formula  symmetry  system  theory  remark  result
third transition state in the aqueous cleavage of the Si-N bond of Si(NH2)-NH at a corner of the cage Si4(NH)6, whose other corners bear H (a cluster model of silicon nitride) by F⁻  -  3 further explicit waters, etchant at 1 mol/L, associative path; at this point: Si-N breaks  ωB97M-V/SMD//B3LYP-D4  -  Si–N(leaving group) Wiberg bond index 0.18; IAO charge on the central Si atom 1.79 e; leaving-nitrogen IAO charge -1.01 e
the aqueous reaction HF + SiH(GeH3)2(SiH3) → SiHF(GeH3)2 + SiH4  -  undissociated molecules at 1 mol/L in pure water, no explicit solvent  PBE0-D3(BJ)/SMD//B3LYP-D4  checked against only a few measurements; the continuum hydrates HF too weakly  Gibbs free energy of reaction at 25 °C -72.3 kJ mol⁻¹
bare W(110)  -  ordered monolayer of the carboxylic acid C13H10O2 (R-COOH → RCOO* + ½ H2, R = biphenyl-4-yl), 4.72 molecules per nm², 2 per cell  BEEF-vdW on rev-vdW-DF2 geometries  this kind of calculation missed its lab check; such changes were mostly too negative  overlayer-induced change in work function ΔW -2.08 eV
wz-Al0.67Sc0.33N with a cation-site Ga concentration of 8.33%  -  zero pressure, one Al28Sc16Ga4N48 SQS  r2SCAN+rVV10  -  mean Z*⊥(N), perpendicular to c -2.76 e; mean c-axis Born effective charge of N -2.93 e
a stack of MoSe2, WSe2 and WSe2 (bottom to top) in AbA CaC AbA stacking  -  sites lettered from the bottom, anions in capitals, strained to a common lattice  optB86b-vdW  not checked against measurements  valence band edge Ev relative to the vacuum above the top surface -5.143 eV; vacuum-aligned CBM (top-side vacuum reference) -4.020 eV
aqueous cleavage of the Si-Si bond of Si(OH)-Si under the dimer of a nine-atom cage cut from Si(100) and capped with H (a cluster model of silicon) by F⁻  -  microsolvated by 3 extra waters, 1 mol/L etchant, associative route  LC-ωPBE-D3(BJ)/SMD//B3LYP-D4  this method missed its lab check  ΔG of the reactant complex vs. separated reactants (25 °C) 20.4 kJ mol⁻¹; activation free energy from the separated reactants to the first transition state (Si–F bond formation) at 25 °C 49.7 kJ mol⁻¹; relative free energy ΔG of the adduct IM1 at 25 °C (separated reactants taken as zero) 39.1 kJ mol⁻¹; Gibbs free energy ΔG at 25 °C of the second transition state, in which the Si–Si bond breaks, referenced to infinitely separated reactants 75.2 kJ mol⁻¹; ΔG of the second intermediate vs. separated reactants (bond broken, new group bound to the center, 25 °C) 71.4 kJ mol⁻¹; ΔG(TS3, H transfer) vs. separated reactants at 25 °C 70.3 kJ mol⁻¹
w-AlN  -  relaxed lattice, no epitaxial constraint  r2SCAN+rVV10  this method missed its lab check  εxx^∞ (x ⊥ c) 4.19; ε∞,∥ 4.38
4H-SiC  P63mc  Se on C's site, on the 2b site with 4 Si neighbours at a mean 1.88 Å, with the pure elements as reservoirs  rev-vdW-DF2 with HSE06 band edges  not converged with the cell's size; not checked against measurements  defect formation energy E^f for a mid-gap Fermi level 3.65 eV; q minimizing the formation energy E_f(q) at EF = Eg/2 above the VBM 2 e
first intermediate in the aqueous cleavage of the V-O bond of VO(OH)2-OVO(OH)2 (a cluster model of V2O5) by F⁻  -  3 further explicit waters, etchant at 1 mol/L, a path on which the metal first binds the new group; at this point: with the bond whole and a new group other than water on the metal  ωB97M-V/SMD//B3LYP-D4  -  V–O(leaving group) Wiberg bond index 0.86; IAO charge on the central V atom 1.48 e; leaving-oxygen IAO charge -0.81 e; Wiberg bond order of the new V–F bond 0.65
gas-phase reaction Zn(OtBu)2 + NH3 → Zn(NH2)(OtBu) + tBuOH  -  -  transition-state theory on ωB97M(2)//PBE0-D3(BJ)  not checked against measurements; the saddle lies below the separated products; the reactants first form a complex; the barrier from the reactants' complex may be much higher  lg(k′/s⁻¹) at 200 °C and 100 Pa coreactant partial pressure, pseudo-first-order 1.7; lg(k′/s⁻¹) at 300 °C and 100 Pa coreactant partial pressure, pseudo-first-order 1.8; lg(k′/s⁻¹) at 400 °C and 100 Pa coreactant partial pressure, pseudo-first-order 1.8
gaseous SrS  -  name: strontium monosulfide  ωB97X-D3(BJ)  -  d(Sr–S) 2.403 Å
the reaction Al(CH3O)Cl* → AlCl* + CH3O* on Al-terminated Al3Ta(110)  -  -  rev-vdW-DF2  this method missed its lab check; the saddle has no imaginary mode on a rigid slab  forward activation barrier from the adsorbed reactant 0.77 eV
amorphous In-Ga-Zn oxide (In:Ga:Zn = 2:1:1)  -  O atom (bonded to 1 In, 1 Ga and 1 Zn at 1.79 to 2.10 Å), defect-free, quenched sample 7  r2SCAN meta-GGA  such values missed their lab check; a learned potential made the glass  ¹⁷O QCC (C_Q) 5.28 MHz; EFG asymmetry parameter η 0.46
gaseous Ga(OEt)3  -  name: triethoxogallium  PBE0-D3(BJ)//ωB97X-D3(BJ)  not checked against measurements  vertical ionisation energy (VIE) 9.43 eV; adiabatic ionization energy (AIE) 8.93 eV; AEA 0.79 eV; vertical electron detachment energy of the anion 2.03 eV
gas-phase electron-impact dissociative ionization e + SeI4 → SeI3⁺ + I + 2e  -  -  CCSD(T)//ωB97X-D3(BJ)  not checked against measurements  Eth (thermochemical, 0 K) 8.05 eV
polar o-ZrO2 co-doped on the cation sublattice with La (3.12%) and Ta (3.12%)  -  0 GPa, one Zr30LaTaO64 quasirandom supercell, spatially uniform +P to −P switching, cross-plane oxygen motion through Pbcm  r2SCAN+rVV10  -  mean anion displacement relative to the cations 0.705 Å; effective charge per anion over the polarization reversal path -2.03 e
an extra Cu atom in amorphous GeO2  -  Fermi level at mid-gap  DD-PBE0 on r2SCAN geometries  not checked against measurements; a learned potential made the glass  equilibrium charge state 1 e
atomic O adsorbed on fluorinated bixbyite Y2O3(111), with 3.1 bridging F per nm²  -  coverage 0.52 per nm²  HSE06-D3//r2SCAN+rVV10  not checked against measurements  electronic adsorption energy ΔE_ads, exothermic negative -2.79 eV; adsorption energy with respect to 1/2 O2(g) -0.08 eV
electron-induced dipolar dissociation of gaseous NiCl2 into Cl⁻ and NiCl⁺  -  -  B2GP-PLYP-D3(BJ)//ωB97X-D3(BJ)  not checked against measurements  Eth (thermochemical, 0 K) 9.47 eV
bare Ru(0001)  -  ordered monolayer of the amine C6H7N (R-NH2 → RNH2*, R = phenyl), 3.97 molecules per nm², 2 per cell  optB88-vdW on rev-vdW-DF2 geometries  not checked against measurements; noisy by about 0.05 eV  work function of the bare surface 5.32 eV
dissociation of adsorbed SiF4 into SiF3* and F* on Si-terminated t-WSi2(112) (tetragonal)  -  -  harmonic transition-state theory on rev-vdW-DF2  this method missed its lab check on barriers; DFT didn't follow the whole path  base-10 logarithm of the forward reaction rate constant in s⁻¹ at 200 °C 2.1; base-10 logarithm of the forward reaction rate constant in s⁻¹ at 300 °C 3.7; base-10 logarithm of the forward reaction rate constant in s⁻¹ at 400 °C 4.8; log10 kb (s⁻¹ per site, unit coverages) at 300 °C -5.1; log10 of the reaction probability per gas-surface collision at 300 °C -9.5
unimolecular decomposition of PH2(SH)(g) to PH(SH)(g) and H(g)  -  -  PBE0-D3(BJ)//ωB97X-D3(BJ)  not checked against measurements  bond dissociation energy at 0 K 3.05 eV
SiHCl3 adsorbed on (111)-oriented NiSi with Ni/Si termination after predeposition of 2.6 Si atoms/nm²  -  1.16 nm² of surface per periodic cell  rev-vdW-DF2  this method missed its lab check on clean surfaces  adsorbate binding energy (negative = attractive) -0.40 eV; change in adsorbate binding energy from the clean surface (positive = weakened, negative = strengthened) 0.00 eV
unimolecular decomposition Si(SiH3)Cl3⁻ → Cl⁻ + Si(SiH3)Cl2 in vacuum  -  -  ωB97M-V//ωB97X-D3(BJ)  not checked against measurements  ΔE_diss(0 K) 1.64 eV